First-principles data

HgZnSe₂(112̄0) in No. 160, film thickness 4.1 Å by DFT-LDA → valence band maximum below the vacuum level 5.64 eV
ferroelectric orthorhombic ZrO₂(100), film thickness 13.3 Å by r²SCAN+rVV10 → valence band maximum below the vacuum level 7.60 eV